Computed values

PbMgSSe (R3m); GLLB-SC; conduction-band effective mass 0.44 mₑ
AgCd2GaO4 (P2/m); DFT (PBEsol); atomic volume 12.3 Å³/atom
Ga2InN6Sc3 (Cm), +1.5% (001) biaxial strain; MACE-MPA-0 (machine-learned potential); strain-induced change in total energy 4.014 meV atom⁻¹; average of the two in-plane principal stresses (tension taken as positive) 3.704 GPa
Ge4S2SeTe (Pm), +2% (001) biaxial strain; GW (G0W0 from PBE); calculated direct gap E_g,dir 1.112 eV